Calculated properties

According to HSE06 (relaxed in HSE06), the N_O defect in amorphous InGaZnO$_4$ (for E$_F$ at the conduction band minimum and ½N$_2$ and ½O$_2$ reservoirs, at the oxygen site formerly bound to gallium at 1.89 and 1.89 Å and indium at 2.20 Å) (remark: a learned potential made the glass; not checked against measurements, and a related check on crystals missed; one site in one model) has a charged-state formation energy (q = +1) of 5.17 eV, a charged-state formation energy (q = 0) of 4.45 eV and a charged-state formation energy (q = -1) of 3.81 eV. At the r2SCAN ΔSCF on r2SCAN+rVV10 geometries level, an O atom (in C8H21HfN2O2; bonded to C and Hf) of the adsorbed product of the step O-Hf(NEtMe)3* + glycol → O-Hf(NEtMe)2(OCH2CH2OH)* + HNEtMe (earlier: Hf(NEtMe)4 binds at O-H and loses NEtMe as HNEtMe) on (101)-oriented α-cristobalite SiO$_2$ with a single-silanol surface concentration of 4.9 × 10¹⁴ cm⁻² (at a coverage of 0.61/nm²) (remark: its lab check passed, but had no case like this; the product may have lower forms) shows a BE(O 1s) relative to E$_{vac}$ of the surface prior to adsorption (single-line experimental calibration) of 536.96 eV, an O 1s relative binding energy (substrate line set to zero) of -1.01 eV, an O 1s BE shift from the substrate line (initial-state part only) of -0.49 eV and an O 1s XPS shift due to final-state effects, measured from the substrate's own peak of -0.52 eV.